Ba₂OsBiO₆ (R-3, #148), ε_[1-100] = +0.75%, uniaxial by DFT-r2SCAN (remark: not the ground state; without LO-TO splitting) -> top zone-centre optical mode 731 cm-1
BaMgAl3 (I-4m2), -1% uniaxial strain along [100] by DFT-PBEsol (remark: without LO-TO splitting) -> top zone-centre optical mode 322 cm-1
Ag3Ga (Pm-3m), -0.8% biaxial strain in the (111) plane by PET-OMat-S (machine-learned potential) (remark: without LO-TO splitting) -> top zone-centre optical mode 157 cm-1
PbZn₃SSe₃ (Pmm2, #25) by DFT-r2SCAN (remark: without LO-TO splitting) -> top zone-centre optical mode 283 cm-1
Y3AlN4 (R3m) by DFT-r2SCAN (remark: without LO-TO splitting) -> top zone-centre optical mode 753 cm-1
Al5P2As3 (I-4m2) by DFT-r2SCAN (remark: without LO-TO splitting) -> top zone-centre optical mode 451 cm-1
Ba₃SSe₂ (Immm, #71) by DFT-PBEsol (remark: without LO-TO splitting) -> top zone-centre optical mode 177 cm-1
InAlN₂ (P3m1, #156), ε_[0001] = +1.5%, uniaxial by DFT-PBEsol (remark: without LO-TO splitting) -> top zone-centre optical mode 692 cm-1